Simulation summary

1. cubic RuAl (Pm-3m), vacancy-mediated Zn diffusion, Ru sublattice, paired with V_Ru, rich limits at the elemental references or the onset of spontaneous vacancy formation, other compounds not considered: PBEsol on r2SCAN geometries (remark: the same calculation in r2SCAN missed its lab check; an upper bound; diffusion in real samples may be far faster) activation energy for diffusion including vacancy formation in the ruthenium-rich limit 4.04 eV, activation energy for diffusion including vacancy formation in the aluminum-rich limit 2.78 eV
2. quartz (SiO2) (P3221), Au-for-Si substitution, M_tot = 2 μ_B at q = +1, M_tot = 1 μ_B at q = 0: DFT-r2SCAN (remark: this method missed its lab check) charge-state transition level (0/+) referenced to the VBM 0.37 eV, charge-state transition level (0/+) under the CBM 6.24 eV
3. o-HfO2 (Pca2₁, polar) with 3.12% of O sites vacant and uncompensated, -2% biaxially strained (111) film, modeled with a cell of Hf32O62: DFT-r2SCAN (remark: not checked against measurements) average low-frequency dielectric constant at constant strain 20.7, static dielectric constant normal to the film at fixed strain 22.0, ε∞ (mean) 5.06, static dielectric constant along the long a axis at fixed strain 18.6, strain-clamped static dielectric constant εbb 22.3, ε33^S (static, polar axis c) 21.3
4. LaPd (Cmcm): LAK (remark: not checked against measurements) specific Sharvin conductance, (111) plane 0.651 ×10¹⁵ S/m², ballistic conductance per area, mean over all planes 0.602 ×10¹⁵ S/m²
5. CuAu-ordered GaAlAs2 (P-4m2), Cr on Al's site, an ordered alloy: r2SCAN with HSE06 band edges (remark: less sure for a partly filled d or f shell; this method missed its lab check) charge-state transition level (0/+) referenced to the VBM 0.48 eV, charge-state transition level (0/+) under the CBM 1.37 eV, charge-state transition level (−/0) referenced to the VBM 1.05 eV, charge-state transition level (−/0) under the CBM 0.80 eV
6. amorphous indium gallium zinc oxide with an atomic ratio of In:Ga:Zn = 5:1:3, In atom (bonded to 6 O; to 5 O without the defect; 3.40 Å from the defect) at an O vacancy (charge +2; the missing O was bonded to 3 In and 1 Zn; nearest metals In at 2.3 Å, In at 2.7 Å, Zn at 2.7 Å, In at 2.8 Å and In at 3.4 Å): DFT-r2SCAN (remark: such values missed their lab check, which had only other elements; a learned potential made the glass; includes a lasting rearrangement of the glass) ¹¹⁵In nuclear quadrupole coupling constant (C_Q) -324 MHz, asymmetry parameter of the nuclear quadrupole interaction 0.24
7. InGaZnO4 in a low-density amorphous state at 4.75 g/cm³, O atom (bonded to 2 In and 1 Ga; 3.90 Å from the defect) (the higher in coupling of 2 such) at interstitial H (charge -1; as H on metal; nearest metals Ga at 1.5 Å, In at 3.0 Å, Ga at 3.2 Å, Ga at 3.4 Å and Ga at 3.5 Å): DFT-r2SCAN (remark: such values missed their lab check; a learned potential made the glass; usually not the lowest form at this charge) ¹⁷O C_Q 3.38 MHz, asymmetry parameter of the nuclear quadrupole interaction 0.50
8. reactant complex of the gas-phase reaction CoCp(CO) + SiH3OH → CoH(OSiH3)Cp(CO), triplet; second reactant: a molecular model of a lone silanol, in its smallest model; surface modeled: silica: PW6B95-D3(BJ)//ωB97X-D3(BJ) (remark: not checked against measurements) 298 K enthalpy referenced to the isolated reactants -27.7 kJ mol⁻¹
9. GaCl3 adsorbed on bare W(110), coverage 0.88 per nm², reacted: split into GaCl (on W) and 2 × Cl (on W), 2 Ga-Cl bonds opened: vdW-DF2 (remark: the same calculation in r2SCAN+rVV10 missed its lab check; counts from the monomer, though the vapour can be largely dimers; other products may be lower) E_ads for reactive adsorption from the gas phase (negative if exothermic) -3.43 eV
10. unimolecular decomposition of SbBr3(g) to SbBr2(g) and Br(g): PBE0-D3(BJ)//ωB97X-D3(BJ) (remark: not checked against measurements) dissociation energy at 0 K 2.77 eV
11. solution-phase equilibrium C6H4O2²⁻ + [Mn(H2O)6]²⁺ ⇌ [Mn(C6H4O2)(H2O)4]⁰ + 2 H2O (solvent: water), ligand, in any protonation state: catecholate: ωB97M-V/C-PCM//B3LYP-D4 with no outer waters (remark: the same calculation in ωB97M-V/SMD missed its lab check) decadic logarithm of the complexation constant at 25 °C 31.7
12. gas-phase dissociation AsH2(OSiMe3) → AsH(OSiMe3) + H: CCSD(T)//ωB97X-D3(BJ) (remark: not checked against measurements) dissociation energy at 0 K 2.93 eV